DFT results

crystal  space group  theory  remark  result  expt.
LaSi  Cmcm  r²SCAN  the magnetic order is undecided  maximum local moment m<sub>max</sub> 0.07 Bohr magnetons; μ<sub>0M</sub> 0.03 T; absolute spin polarisation at the Fermi level 19 %  -
AlFeSc  Imma  GGA-PBEsol  -  magnetization M 0.42 Bohr magnetons per atom  -
Ga<sub>2</sub>Te<sub>3</sub>  Cc  r2SCAN+rVV10  -  formation energy from the elements -0.38 eV/atom  Ga2Te3 (F-43m): formation enthalpy -199 kJ/mol (298 K, calorimetry)
B2As  Fddd  HSE  -  calculated bandgap 2.32 eV  -
FeInO<sub>5</sub>Pt  Cc  r2SCAN+U  -  formation energy from the elements -1.33 eV/atom  -
W7Ge3  P4/nmm  r²SCAN  -  volume 15.5 Å3/atom  -
Li4AgTiSi2O9  P4mm  HSE  -  maximum local moment m<sub>max</sub> 0.48 Bohr magnetons; μ<sub>0M</sub> 0.00 T; energy change from FM to the most stable non-FM ordering -42 meV per magnetic atom  -
Pd<sub>3</sub>Te<sub>2</sub>  Ia-3d  r²SCAN  -  shear modulus 25 GPa; E-modulus 69 GPa  -